Calculated properties

[DFT (LDA)] ZrTiN2 (R-3m), neutral Ti vacancy, 28-atom cell: density of states within about 0.4 eV of the Fermi level = 0.301 states/eV per atom
[PET-OMAD-S (machine-learned potential)] Ga2TeSe, two-dimensional structure: mean in-plane Young's modulus of the sheet = 59.53 N/m
[DFT (PBE)] Sn6Ge3Si5 (#8): density of states within about 0.4 eV of the Fermi level = 0.111 states/eV per atom
[DFT (PBE)] In2Ni (101) (#140), 8.4 Å film: surface energy = 0.67 J/m2
[DFT (r2SCAN)] NaI (Fm-3m), (110) surface, 11.3 Å film: ionization energy = 5.85 eV; vs measured: NaI (Fm-3m): ionisation energy = 7.3 eV (photoemission threshold)
[DFT (r2SCAN)] Cu2LaGe2 (#139), Ru_{Cu} defect, 1 in 10: density of states within about 0.4 eV of the Fermi level = 0.339 states/eV per atom
[PET-OMAD-S (machine-learned potential)] AlGa2AsSb2 (#156): elastic constant C44 = 25.66 GPa, Poisson's ratio (Hill average) = 0.272, Vickers hardness (empirical estimate) = 4.315 GPa, longitudinal speed of sound in a polycrystal = 4.270 km/s, transverse speed of sound in a polycrystal = 2.388 km/s, elastic Debye temperature = 264.5 K
[DFT (PBEsol)] SiGe7 (Cm), neutral Ge-on-Si antisite, 32-atom cell: density of states within about 0.4 eV of the Fermi level = 0.070 states/eV per atom
[DFT (PBEsol)] SnSiGe2 (11-20) (#160), 6.2 Å film, hydrogen-capped: distance between the film's outermost nuclei other than H = 4.278 Å, shortest distance between two atoms other than H = 2.396 Å
[DFT (r2SCAN)] hcp hafnium metal (11-20) (#194), 6.4 Å film (remark: doubtful: it includes the strain energy of another functional's geometry): surface energy = 2.02 J/m2
[DFT (PBEsol)] TiWO4 (010) (#65), 13.7 Å film: density of states within about 0.2 eV of the Fermi level = 0.622 states/eV per atom
[RPBE] FeNi (001) (#66), 6.2 Å film (remark: doubtful: it includes the strain energy of another functional's geometry): surface energy = 2.39 J/m2
[vdW-DF2] In3Se2S (#8), two-dimensional structure, 2 layers: hole mass (harmonic mean over directions) = 2.805 m_e
[DFT (PBE)] HgCd3S2Se2 (#6), Ga_{Hg} defect, 1 in 4: calculated widest gap near the Fermi level = 0.221 eV, calculated gap between filled and empty levels = 0.000 eV
[GFN1-xTB (tight binding)] Ga2Al2As3Sb (#25): bulk modulus = 61 GPa
[HSE06@PBE] AgAlCl4 (C2/m), sheet, 1 layer: calculated smallest direct gap = 4.937 eV
[DFT (PBE)] fct PtCo (101), 6.5 Å film: density of states within about 0.2 eV of the Fermi level = 1.131 states/eV per atom, spin polarisation near the Fermi level = -62.07 %, largest spin moment on one atom = 2.004 μB
[DFT (PBE)] Li2NaN3O6 (#44): formation energy = -0.89 eV/atom
[r2SCAN+D3(BJ)] Hf2SSe2Te (#156), neutral Se_{S} defect, 24-atom cell (remark: doubtful: the average over energy may be far from the value at the Fermi level itself, and can even change the other way): density of states within about 0.4 eV of the Fermi level = 0.304 states/eV per atom
[DFT (PBEsol)] ZrSiN2F2 (#43): lowest optical phonon at the zone centre (negative if imaginary) = 39.16 cm⁻¹
[DFT (LDA)] Y3NiPd2Al3 (P-6): calculated band gap = 0.00 eV
[MACE-MPA-0 (machine-learned potential)] InAlGa2O6 (R3): formation energy = -2.19 eV/atom
[DFT (PBEsol)] ScSb (scandium monoantimonide), (001) slab, about 12 Å thick, with Lu for the outermost Sc: density of states within about 0.2 eV of the Fermi level = 0.183 states/eV per atom
[LAK] spinel MgIn2O4 (Fd-3m), neutral H interstitial, 28-atom cell, from the pure elements (remark: doubtful: it includes the strain energy of another functional's geometry): formation energy = 2.10 eV